When the (001) surface of Ba2NbN3 in C2/c (6.6 Å film) is calculated with DFT (PBEsol), the E_vac − E_CBM is 1.68 eV.
We ran HSE06 hybrid DFT on the (010) surface of lutetium disilicate in P2₁/c (t_film = 10.6 Å) and found that its E_vac − E_CBM is 2.10 eV.
We ran rVV10 on a two-dimensional crystal of diindium tritelluride in P1 (layer number N = 1) and found that its E_vac − E_CBM is 4.47 eV.
When the (101̄1) surface of SnAlO₃ in P3̄1m (t_film = 10.8 Å) is calculated with HSE06 hybrid DFT, the E_vac − E_CBM is 4.93 eV.
When the (110) surface of Sn₂CaS₃ in I4/mmm (t_film = 8.6 Å) is calculated with optB88-vdW, the E_vac − E_CBM is 3.39 eV.
When the (010) surface of MgBe2Se3 in Cc (17.3 Å film) is calculated with r2SCAN meta-GGA, the E_vac − E_CBM is 2.82 eV.
We ran DFT (PBEsol) on the (010) surface of Hg₂Cd₃S₄Te in Imm2 (t_film = 8.5 Å) and found that its E_vac − E_CBM is 4.48 eV.
We ran HSEsol on a two-dimensional crystal of Sn₃GeS₄Se₄ in Pm (layer number N = 1) and found that its E_vac − E_CBM is 5.29 eV.
When the (001) surface of MoRb₂O₂S₂ in C2/c (t_film = 8.4 Å) is calculated with sX-LDA, the E_vac − E_CBM is 3.21 eV.
We ran DFT (PBEsol) on the (100) surface of rubidium calcium trichloride in P4/mbm (t_film = 11.1 Å) and found that its E_vac − E_CBM is 2.20 eV.
We ran HISS+SOC on the (112̄0) surface of Ba₄SiGe in R3̄m (t_film = 13.9 Å) and found that its E_vac − E_CBM is 2.36 eV.
When the (100) surface of Cu2GeSSe2 in Cmc21 (5.8 Å film) is calculated with BLYP, the E_vac − E_CBM is 3.86 eV.
When a (100)-oriented film of Zn₂Cd₃S₅ (around 8 Å thick, {110} surface in the parent cubic setting, substitutional Se on the outermost S sites) is calculated with HSE06 hybrid DFT, the E_vac − E_CBM is 3.63 eV.
We ran r2SCAN meta-GGA on the (100) surface of ZnMg₂S₂Se in Cmc2₁ (t_film = 11.9 Å) and found that its E_vac − E_CBM is 2.78 eV.
We ran DFT (PBEsol) on the (010) surface of ZnCd₂SeTe₂ in Cm (t_film = 6.6 Å) and found that its E_vac − E_CBM is 3.78 eV.
We ran r²SCAN+rVV10 on the (10-10) surface of MgPb3S2Se2 in R-3m (5.9 Å film) and found that its E_vac − E_CBM is 3.89 eV.